Computed values

Formula; Symmetry; Case; experiment; Functional; Remark; Result
rhombohedral FeBiO₃; R3c, no. 161; biaxial ε∥ = -3%, (0001) plane; unstrained FeBiO3 (perovskite, R3c): ordered moment 3.7 μB (for Fe, neutron diffraction); GGA-PBEsol; -; "maximum spin magnetic moment on a single atom 3.459 μ_B; strain energy Es 21.82 meV per atom; half-trace of the in-plane stress tensor (compression negative) -9.825 GPa"
CaAl3Zn; I4mm; on the lattice of CaMg3Zn; -; GGA-PBEsol; -; "electronic DOS in a window of about ±0.2 eV centered on the Fermi energy 0.360 states/eV per atom; Drude plasma energy ħω_p averaged over directions 4.954 eV; intraband plasma energy for polarisation parallel to the basal plane 5.539 eV; c-axis Drude plasma frequency 3.500 eV; (ρλ)_avg over directions 17.13 10⁻¹⁶ Ω m²; resistivity–mean free path product in the basal plane 14.08 10⁻¹⁶ Ω m²"
Mg₃RbKGeP₄; P2, no. 3; -; -; r2SCAN meta-GGA; without LO-TO splitting; top zone-centre optical mode 381 1/cm
Ir₂WTi₃; P4/mmm, no. 123; -; -; r2SCAN meta-GGA; -; "electronic DOS in a window of about ±0.2 eV centered on the Fermi energy 0.649 states/eV per atom; Drude plasma energy ħω_p averaged over directions 3.895 eV; intraband plasma energy for polarisation parallel to the basal plane 4.325 eV; c-axis Drude plasma frequency 2.845 eV; (ρλ)_avg over directions 13.39 10⁻¹⁶ Ω m²; resistivity–mean free path product in the basal plane 10.59 10⁻¹⁶ Ω m²"
PdYLiSi; F4̄3m, no. 216; -; -; BEEF-vdW; without LO-TO splitting; top zone-centre optical mode 393 1/cm
ordered In₀.₂₅Al₀.₇₅N; P3m1, no. 156; +1% uniaxial strain parallel to [0001]; -; GGA-PBEsol; -; "lowest optical phonon frequency at Γ (imaginary shown as negative) 94.11 1/cm; direction-averaged lattice contribution to the thermal conductivity at 300 K 88.93 W/(m K); in-plane (⊥ c) lattice thermal conductivity at 300 K 113.3 W/(m K); κph ∥ c at 300 K 40.12 W/(m K); Tr(κL)/3 at 300 K with zero isotopic mass variance 89.42 W/(m K)"
HgSnBi2; I-42d; -; -; PET-OMat-S (machine-learned potential); -; lowest optical phonon frequency at Γ (imaginary shown as negative) 15.23 1/cm
Ga₂Cu₅Au; I4/mmm, no. 139; -; -; r2SCAN meta-GGA; -; "phonon-induced electrical resistivity parallel to the basal plane at 300 K 6.525 micro-ohm cm; phonon-limited electrical resistivity ρc at 300 K 8.222 micro-ohm cm; dimensionless electron–phonon coupling λel-ph 0.400; average distance an electron travels between collisions at 300 K 12.00 nm"
SnMg₄GeO₈; P3m1, no. 156; -; -; r²SCAN50; -; calculated energy band gap 7.82 eV
MoCaAsO₆; P312, no. 149; -; -; GGA-PBEsol; doubtful; mean atomic volume 12.3 Å³ per atom
MoN; P6₃/mmc, no. 194; -; -; GGA-PBEsol; -; electronic DOS in a window of about ±0.2 eV centered on the Fermi energy 0.380 states/eV per atom
Be₂CdS₂Se; Imm2, no. 44; -; -; r²SCAN+D4; -; "lowest optical phonon frequency at Γ (imaginary shown as negative) 85.43 1/cm; orientationally averaged electronic relative permittivity εr,∞ 5.590; directionally averaged long-wavelength refractive index 2.364"